We ran r2SCAN+rVV10 shifted to the HSE06 gap on C₈H₈Cl₂N₄ in #2 and found that its long-wavelength refractive index is 1.80, its high-frequency dielectric constant is 3.24, its real part of the complex refractive index at 589 nm is 1.85, its birefringence Δn at long wavelengths is 0.393, its birefringence Δn at 589 nm is 0.448 and its Abbe no. is 22. We ran r2SCAN shifted to the HSE06 gap on Ca₅AsN₅ in #57 and found that its long-wavelength refractive index is 2.25, its high-frequency dielectric constant is 5.08, its real part of the complex refractive index at 589 nm is 2.37, its birefringence Δn at long wavelengths is 0.040, its birefringence Δn at 589 nm is 0.058 and its Abbe no. is 13. When NdRbSe₄ in #125 is calculated with r2SCAN+rVV10 shifted to the HSE06 gap, the long-wavelength refractive index is 2.55, the high-frequency dielectric constant is 6.51, the real part of the complex refractive index at 589 nm is 2.84, the birefringence Δn at long wavelengths is 0.484, the birefringence Δn at 589 nm is 0.677 and the energy at which direct absorption first reaches 1 per micrometre is 2.30 eV. When RbCu2P2S6 in P-1 is calculated with r2SCAN+rVV10 shifted to the HSE06 gap, the long-wavelength refractive index is 3.22, the high-frequency dielectric constant is 10.4, the real part of the complex refractive index at 589 nm is 2.03, the birefringence Δn at long wavelengths is 1.354, the birefringence Δn at 589 nm is 0.224 and the energy at which direct absorption first reaches 1 per micrometre is 0.61 eV.